Simulation summary

underdense amorphous InGaZnO4 of density 4.75 g/cm³, O atom (bonded to 1 In, 1 Ga and 1 Zn at 1.80 to 2.08 Å), melt-quench model no. 4, without defects | HSE06 on r2SCAN geometries (remark: such values missed their lab check; a learned potential made the glass) | C_Q(¹⁷O) 5.13 MHz